DFT results

polar orthorhombic (Pca21) Hf0.5Zr0.5O2 with La on 6.25% of the cation sites and compensating vacancies on 1.56% of the O sites, (111) film at 0% biaxial strain, one quasi-random Hf15Zr15La2O63 cell by r2SCAN+rVV10 -> mean qB(La) 2.14 e, mean qB(Hf) 2.73 e, mean qB(Zr) 2.68 e, mean qB(O) -1.36 e
P21/c ZrO2 with 6.25% of the cations replaced by La and 6.25% by Ta, lattice-matched to the polar phase's (001) plane under 0% biaxial strain, own minimum-energy orientation, cation disorder from a single Zr28La2Ta2O64 SQS by r2SCAN+rVV10 -> mean qB(La) 2.14 e, mean qB(Zr) 2.68 e, mean qB(Ta) 3.03 e, mean qB(O) -1.33 e